[rev-vdW-DF2] antiparallel bilayer of Bi2SeTe2 in AbCaB CbAcB stacking, registry given bottom first, anions in caps (remark: not checked against measurements; sensitive to the choice of valence shells): interlayer spacing d (between the facing atomic planes) = 2.997 angstrom